PBEsol ΔSCF on HSE06 geometries predicts that an added F atom (bonded to 1 Si at 1.61 Å; 0.7 Å into the amorphous SiO2 from the interface) at a Si dangling bond (backed by three Si, a model of the Pb1 centre) with added F (charge 0; at the interface) in a stack of nitrided SiO2 on Si(001) (remark: atoms' shifts narrowly missed their lab check; one small model of the interface) has a core-level F 1s binding energy (from the valence band maximum of Si, calibrated to one measured line) of 685.46 eV.